First-principles data

We ran r²SCAN+rVV10 on C22H30FeO4 in P-1 and found that its calculated band gap is 3.25 eV.
When Ga<sub>2</sub>(SO<sub>4</sub>)(TeO<sub>3</sub>)(OH)<sub>2</sub> in P2<sub>1</sub>/m is calculated with HSE06, the calculated band gap is 6.04 eV.
When K3Eu(PO4)2 in P21/m is calculated with HSE06, the calculated band gap is 2.83 eV.
We ran HSE06 on TiTeS in P2<sub>1</sub>/m and found that its calculated band gap is 0.00 eV.
We ran HSE06 on Rb2Cr2NpS6 in C2/m and found that its calculated band gap is 2.45 eV.
We ran HSE06 on Rb<sub>2</sub>K<sub>2</sub>ZnAs<sub>2</sub> in R-3m and found that its calculated band gap is 1.37 eV.
We ran HSE06 on LiBiMnF<sub>6</sub> in P-31c and found that its calculated band gap is 4.87 eV.
We ran GW (G0W0@r²SCAN) on Bi<sub>6</sub>O<sub>8</sub>S in R-3 and found that its calculated band gap is 3.14 eV.
We ran HSE06 on ordered Cs<sub>0.5</sub>Rb<sub>1.5</sub>KSb in P3m1 and found that its calculated band gap is 0.79 eV.
We ran HSE06 on Sr<sub>2</sub>CaPbSe<sub>4</sub> in P2/m and found that its calculated band gap is 2.88 eV.
When Sr<sub>2</sub>FePuO<sub>6</sub> in P2<sub>1</sub>/c is calculated with r²SCAN+U, the calculated band gap is 1.00 eV.
When Ca<sub>3</sub>Hf<sub>3</sub>WN<sub>8</sub> in R-3m is calculated with HSE06, the calculated band gap is 1.36 eV.
We ran HSE06 on MgMn<sub>2</sub>Te<sub>4</sub> in Fd-3m and found that its calculated band gap is 0.00 eV.
We ran r²SCAN+rVV10 on CsPbHgBr<sub>3</sub> in C2/m and found that its calculated band gap is 2.21 eV.
When CaPbF6 in Fm-3m is calculated with GW (G0W0@r²SCAN), the calculated band gap is 8.39 eV.
We ran HSE06 on Rb2Np3O8(TeO3)2 in P-1 and found that its calculated band gap is 3.37 eV.